DFT results

GGA-PBEsol gives Mg4IrRhGe2 [P-6m2] (remark: doubtful) a phonon-limited resistivity along the c axis at 300 K of 133.3 micro-ohm cm. GGA-PBEsol gives AuIn2 [P4/mmm] a phonon-limited resistivity along the c axis at 300 K of 16.04 micro-ohm cm, a λ of 0.621 and an electron MFP at 300 K of 7.832 nm. In the lab, AuIn2 (Fm-3m) shows a resistivity of 6.3 μΩ cm (273 K). r²SCAN gives Ti2W3C2N3 [P-6m2] (remark: doubtful) a phonon-limited resistivity along the c axis at 300 K of 491.0 micro-ohm cm. r²SCAN gives Ba2CuZnGe2 [P-6m2] (lattice fixed to that of Ba2CuZnSn2) (remark: doubtful) a phonon-limited resistivity along the c axis at 300 K of 4449 micro-ohm cm. r²SCAN predicts that Y3Ir2Pd [P4/mmm] has a phonon-limited resistivity along the c axis at 300 K of 8.550 micro-ohm cm and an electron MFP at 300 K of 13.12 nm. r²SCAN predicts that Ba2Cu3 [R-3m] has a phonon-limited resistivity along the c axis at 300 K of 35.24 micro-ohm cm, a λ of 0.355 and an electron MFP at 300 K of 6.303 nm. r²SCAN predicts that Sc4SnN2Se [P-6m2] (remark: doubtful) has a phonon-limited resistivity along the c axis at 300 K of 438.0 micro-ohm cm. r²SCAN gives Ta4VC2N3 [P3m1] (remark: doubtful) a phonon-limited resistivity along the c axis at 300 K of 587.0 micro-ohm cm. r²SCAN gives AlB2-type ZrB2 [P6/mmm] (remark: doubtful: two programs disagree under PBEsol) a phonon-limited resistivity along the c axis at 300 K of 5.921 micro-ohm cm. As measured, it has a resistivity of 9.2 μΩ cm (hexagonal). r²SCAN gives T′-phase lanthanum cuprate (+1% isotropic strain within the (001) plane) (remark: doubtful) a phonon-limited resistivity along the c axis at 300 K of 69650 micro-ohm cm. r²SCAN gives HfTa2Nb3N6 [P-6m2] (remark: doubtful) a phonon-limited resistivity along the c axis at 300 K of 66.07 micro-ohm cm.